Calculations on the cleavage of NH3* into NH2* and H* on the (0001) face of ruthenium predosed with 3.1 Me-amd per square nanometre (1.59 nm² cell, Me-amd: N,N'-dimethylacetamidinate) with RPBE//rev-vdW-DF2 (remark: the reactant is unbound in this method, so this means little) yield an activation barrier from the adsorbed reactant of 1.08 eV.
With RPBE//rev-vdW-DF2, we obtain for HCOOH(a) → COOH(a) + H(a) on Ir(211) precovered with 1.6 hexafluoroacetylacetonato ligands/nm² (1.82 nm² cell, hfac: hexafluoroacetylacetonate) (remark: the barrier may be too high, as the path starts above the reactants' lowest state; the path may rise further; only an estimate, as no saddle converged) an activation barrier from the adsorbed reactant of 0.68 eV and a reverse activation barrier from the separately adsorbed products of 1.48 eV.
With optB88-vdW//rev-vdW-DF2, we obtain for the elementary step MoO2F2* → MoOF2* + O* on Si-covered Mo(110) with 10.7 preadsorbed Si atoms per nm² (1.12 nm² cell) (remark: the same calculation in rev-vdW-DF2 missed its lab check on clean surfaces' barriers; the surface itself rearranges; an adsorbed state may be short-lived; the barrier may be too high, as the path starts above the reactants' lowest state) an activation barrier from the adsorbed reactant of 1.13 eV.
Calculations on the reaction Al(CH3)2Cl* → Al(CH3)Cl* + CH3* on Al-terminated RuAl(100) precovered with 2.5 (EtCp) per nm² (1.61 nm² cell) with r2SCAN+rVV10//rev-vdW-DF2 (remark: the same calculation in rev-vdW-DF2 missed its lab check on clean surfaces' barriers; the barrier may be too high, as the path starts above the reactants' lowest state; the saddle has no imaginary mode on a rigid slab; the layer rearranges into a higher form than its reference, and a lower one may exist; the search may have missed a lower arrangement of the layer) yield an activation barrier from the adsorbed reactant of 1.32 eV and an energy of the transition state relative to the gas-phase reactant of 0.16 eV.
With rev-vdW-DF2, we obtain for the bond-breaking step CH3CH2I* → CH2CH2I* + hydrogen adatom on rhodium (111) with a preadsorbed CO density of 9.9 nm⁻² (1.01 nm² cell) (remark: this method missed its lab check on clean surfaces' barriers) an activation barrier from the adsorbed reactant of 1.31 eV, a reverse activation barrier from the separately adsorbed products of 0.44 eV, an energy of the transition state relative to the gas-phase reactant of 0.43 eV and an energy of the transition state less that on the clean surface, both relative to the gas of 1.58 eV.